First-principles data

Q: What does r²SCAN give for LaAg$_{2}$Ga in Amm2?
A: The electron occupation of the 5d subshell per lanthanum atom is 2.3, the occupied La 5d band centre relative to E$_{F}$ is -2.39 eV, the electron occupation of the 4f subshell per lanthanum atom is 0.2, the occupied La 4f band centre relative to E$_{F}$ is -1.85 eV, the electron occupation of the 4d subshell per silver atom is 9.7 and the occupied Ag 4d band centre relative to E$_{F}$ is -5.20 eV.